| crystal | case | theory | remark | net atomic charge on the attacked Nb (Bader) [e] | Bader charge q(O) of the leaving atom [e] | Bader charge q of the O from the incoming molecule [e] | q<sub>Bader</sub>(transferred H) [e] |
|---|---|---|---|---|---|---|---|
| Nb<sub>2</sub>O<sub>5</sub> (amorphous) | reaction Nb-O + CH3OH → Nb-OCH3 + H-O of one molecule with one Nb-O bond, product side, one reacting bond of 3.39 Å picked for a low-energy TS, attacked Nb centre bearing 5 O, departing O bearing 2 Nb at 113° and 134° to the reacting bond | r2SCAN+rVV10 | a learned potential made the glass; other bonds change too; the attacked bond doesn't fully break | 2.78 | -1.25 | -1.22 | 0.65 |